Formula, Functional, Minimum interfacial distance [angstrom], Interfacial dipole energy [eV]
orthorhombic AlInN2 (100) [wurtzite (11-20)] with a fcc Pb (100) overlayer, r2SCAN+rVV10, 2.33, -0.133
"tetragonal TeO2 (101) with an orthorhombic YSi (010) overlayer, coincidence cell 2", r2SCAN+rVV10, 2.12, -1.43
tetragonal NbO2 (101) with a trigonal TiTe2 (0001) overlayer, r2SCAN+rVV10, 2.95, 1.64
HfO2 (010) [Pbca] with a cubic YB12 (100) overlayer, r2SCAN+rVV10, 1.43, 0.371